binary-encounter-Bethe (BEB) theory on Hartree-Fock orbitals with an ωB97M-V threshold run on gaseous Ge(OH)2, name: dihydroxogermanium (remark: not checked against measurements) finished: Maxwellian electron-impact ionization rate coefficient at T_e = 2 eV = 1.3e-16 m³/s, Maxwellian electron-impact ionization rate coefficient at T_e = 3 eV = 1.1e-15 m³/s, Maxwellian electron-impact ionization rate coefficient at T_e = 5 eV = 7.6e-15 m³/s, Maxwellian electron-impact ionization rate coefficient at T_e = 10 eV = 4.2e-14 m³/s